DFT results

[r²SCAN+rVV10] cubic Sc₃Ru₄Bi intermetallic [Im-3m], (110) slab: E_surf = 2.1 J/m^2
[RPBE] cubic bismuth palladium telluride (BiPdTe) [P2₁3] (remark: on (100)): potential of zero charge (RPBE) = -0.44 V, Cdl (RPBE) = 16.0 μF/cm²
[r²SCAN] tetragonal Th₂Au₂In intermetallic [P4/mbm]: shear modulus μ = 30 GPa, Young's modulus (Y) = 83 GPa
[r²SCAN] Co2RhIr [R3m], (0001) surface, slab: large: meta-GGA (r2SCAN) adsorption energy for *O = 0.62 eV